Calculated properties

PBE0-D3(BJ)//ωB97X-D3(BJ) gives the gas-phase oxidative addition of H<sub>2</sub> to Ir(acac)(CO)<sub>2</sub> to give IrH<sub>2</sub>(acac)(CO)<sub>2</sub> (acac: acetylacetonate) (remark: the same calculation in ωB97M-V missed its lab check on transition metals' reaction enthalpies) a reaction enthalpy ΔH<sub>r</sub> (298 K) of 1.5 kJ mol⁻¹.